AlAs, interstitial magnesium atom, 1×10²⁰ cm⁻³ of defects in the +2 charge state, neglecting phonon-carrier scattering
functional: PBEsol (partly with r2SCAN force constants) + T-matrix and Boltzmann transport
remark: the same calculation in r2SCAN missed its lab check on dopants that give free carriers; the defect's scattering is probably a little low
lattice thermal conductivity suppression (1 − κ_L/κ_L,0) at 300 K: 40 %
extra thermal resistivity at T = 300 K: 9.5 m K/kW

ZnInGaO4 (R3m), P on Ga's site, ordered model, charge +2, no free-carrier scattering, 1e20 defects/cm³, averaged over directions
functional: PBEsol (partly with r2SCAN force constants) + T-matrix and Boltzmann transport
remark: the same calculation in r2SCAN missed its lab check on dopants that give free carriers; the defect's scattering is probably a little low; the real, disordered material conducts heat much less well; probably a little high, from the phonon mesh
lattice thermal conductivity suppression (1 − κ_L/κ_L,0) at 300 K: 13 %
extra thermal resistivity at T = 300 K: 6.6 m K/kW

4H-SiC (P63mc), Fe on Si's site, 4H polytype, hexagonal (h) Si site, charge -1, 5 unpaired electrons, no free-carrier scattering, 1e20 defects/cm³, averaged over directions
functional: PBEsol (partly with r2SCAN force constants) + T-matrix and Boltzmann transport
remark: the same calculation in r2SCAN missed its lab check on dopants that give free carriers; the defect's scattering is probably a little low; leaves out scattering by the defect's spin or reorientation
lattice thermal conductivity suppression (1 − κ_L/κ_L,0) at 300 K: 49 %
extra thermal resistivity at T = 300 K: 2.3 m K/kW

diamond (C), substitutional niobium, defect conc. 1E20/cm3, q = -1, 2 unpaired e⁻, excl. free-carrier scattering
functional: PBEsol (partly with r2SCAN force constants) + T-matrix and Boltzmann transport
remark: the same calculation in r2SCAN missed its lab check on dopants that give free carriers; leaves out scattering by the defect's spin or reorientation; from a small supercell, whose images affect the defect strongly
lattice thermal conductivity suppression (1 − κ_L/κ_L,0) at 300 K: 80 %
extra thermal resistivity at T = 300 K: 1.7 m K/kW

AlN, interstitial molybdenum atom, charge state 0, defect concentration 1×10²⁰ cm⁻³, orientational average
functional: HSE06 (partly with r2SCAN force constants) + T-matrix and Boltzmann transport
remark: the same calculation in r2SCAN missed its lab check; from a small supercell, whose images affect the defect strongly
lattice thermal conductivity suppression (1 − κ_L/κ_L,0) at 300 K: 64 %
extra thermal resistivity at T = 300 K: 5.3 m K/kW

alpha-Ga2O3 (R-3c), C on Ga's site, charge +1, C relaxed off the site, no free-carrier scattering, 1e20 defects/cm³, averaged over directions
functional: r2SCAN + T-matrix and Boltzmann transport
remark: this method missed its lab check on dopants that give free carriers; the defect's scattering is probably a little low
lattice thermal conductivity suppression (1 − κ_L/κ_L,0) at 300 K: 20 %
extra thermal resistivity at T = 300 K: 15 m K/kW

Si, interstitial carbon atom, net charge +1, 1 unpaired e⁻, 1E20 defects/cc, free-carrier scattering omitted
functional: PBEsol (partly with r2SCAN force constants) + T-matrix and Boltzmann transport
remark: the same calculation in r2SCAN missed its lab check on dopants that give free carriers; leaves out scattering by the defect's spin or reorientation; from a small supercell, whose images affect the defect strongly
lattice thermal conductivity suppression (1 − κ_L/κ_L,0) at 300 K: 55 %
extra thermal resistivity at T = 300 K: 9.3 m K/kW

InP, fluorine-for-phosphorus substitution, 1E20 defects/cm3 of charge +2, F relaxes away from the ideal site, phonon scattering by carriers not included
functional: PBEsol (partly with r2SCAN force constants) + T-matrix and Boltzmann transport
remark: the same calculation in r2SCAN missed its lab check on dopants that give free carriers; the defect's scattering is probably a little low; rough, as an atom is too loosely held to be harmonic
lattice thermal conductivity suppression (1 − κ_L/κ_L,0) at 300 K: 78 %
extra thermal resistivity at T = 300 K: 69 m K/kW

MgO (Fm-3m), Ca on Mg's site, neutral, 1e20 defects/cm³
functional: HSE06 (partly with r2SCAN force constants) + T-matrix and Boltzmann transport
remark: the same calculation in r2SCAN missed its lab check
lattice thermal conductivity suppression (1 − κ_L/κ_L,0) at 300 K: 11 %
extra thermal resistivity at T = 300 K: 2.4 m K/kW

wurtzite ZnO (P63mc), Zr on Zn's site, charge +2, no free-carrier scattering, 1e20 defects/cm³, averaged over directions
functional: PBEsol (partly with r2SCAN force constants) + T-matrix and Boltzmann transport
remark: the same calculation in r2SCAN missed its lab check on dopants that give free carriers; the defect's scattering is probably a little low; the change in the bonds probably reaches beyond the atoms calculated
lattice thermal conductivity suppression (1 − κ_L/κ_L,0) at 300 K: 36 %
extra thermal resistivity at T = 300 K: 12 m K/kW

zinc-blende Ge0.5Si0.5, bromine-for-germanium substitution, ordered structure, +1 charge state, defect concentration 1×10²⁰ cm⁻³, electron-phonon scattering neglected
functional: r2SCAN + T-matrix and Boltzmann transport
remark: this method missed its lab check on dopants that give free carriers; rough, as its electronic state depends on the k-points; the real, disordered material conducts heat much less well; rough, as an atom is too loosely held to be harmonic
lattice thermal conductivity suppression (1 − κ_L/κ_L,0) at 300 K: 74 %
extra thermal resistivity at T = 300 K: 22 m K/kW

bixbyite In2O3 (Ia-3), interstitial iron atom, defect conc. 1E20/cm3, q = +2, 4 unpaired e⁻, excl. free-carrier scattering
functional: HSE06 (partly with r2SCAN force constants) + T-matrix and Boltzmann transport
remark: the same calculation in r2SCAN missed its lab check on dopants that give free carriers; the defect's scattering is probably a little low; leaves out scattering by the defect's spin or reorientation; may not be converged in the phonon mesh; rough, as an atom is too loosely held to be harmonic; rough, as it relaxed to another structure than r2SCAN's; that move may be an artifact of one k-point
lattice thermal conductivity suppression (1 − κ_L/κ_L,0) at 300 K: 45 %
extra thermal resistivity at T = 300 K: 64 m K/kW

GaAs, cobalt-for-gallium substitution, defect conc. 1E20/cm3, q = -1, 3 unpaired e⁻, excl. free-carrier scattering
functional: PBEsol (partly with r2SCAN force constants) + T-matrix and Boltzmann transport
remark: the same calculation in r2SCAN missed its lab check on dopants that give free carriers; the defect's scattering is probably a little low; leaves out scattering by the defect's spin or reorientation; the change in the bonds probably reaches beyond the atoms calculated
lattice thermal conductivity suppression (1 − κ_L/κ_L,0) at 300 K: 11 %
extra thermal resistivity at T = 300 K: 3.5 m K/kW

m-HfO2, tantalum-for-hafnium substitution, direction-averaged, q = +1, n_def = 1e20 cm⁻³, carrier-phonon scattering not included
functional: r2SCAN + T-matrix and Boltzmann transport
remark: this method missed its lab check on dopants that give free carriers; the defect's scattering is probably a little low; the change in the bonds probably reaches beyond the atoms calculated; the host's anharmonic force constants fit less well than usual
lattice thermal conductivity suppression (1 − κ_L/κ_L,0) at 300 K: 1.9 %
extra thermal resistivity at T = 300 K: 1.5 m K/kW

GaSb, indium-for-gallium substitution, neutral, defect concentration 1 × 10²⁰ cm⁻³
functional: r2SCAN + T-matrix and Boltzmann transport
remark: this method missed its lab check
lattice thermal conductivity suppression (1 − κ_L/κ_L,0) at 300 K: 27 %
extra thermal resistivity at T = 300 K: 10 m K/kW

zinc-blende AlP (F-43m), oxygen-for-phosphorus substitution, 1E20 defects/cm3 of charge -1, O relaxes away from the ideal site, phonon scattering by carriers not included
functional: PBEsol (partly with r2SCAN force constants) + T-matrix and Boltzmann transport
remark: the same calculation in r2SCAN missed its lab check on dopants that give free carriers; the defect's scattering is probably a little low
lattice thermal conductivity suppression (1 − κ_L/κ_L,0) at 300 K: 49 %
extra thermal resistivity at T = 300 K: 12 m K/kW